Calculated properties

gaseous BiI3, name: bismuth triiodide by binary-encounter-Bethe (BEB) theory on G0W0 levels//ωB97X-D3(BJ) (remark: not checked against measurements) → total cross section for ionization by electron impact at 70 eV 21.4 Å², total cross section for ionization by electron impact at 100 eV 19.3 Å², total cross section for ionization by electron impact at 200 eV 13.7 Å², total cross section for ionization by electron impact at 500 eV 7.36 Å², total cross section for ionization by electron impact at 1000 eV 4.30 Å²